First-principles data

Y3AlO6 (space group R-3) | r²SCAN | valence-band hole effective mass within the ab plane 2.5 m_0 | hole eff. mass (c direction) 2.0 m_0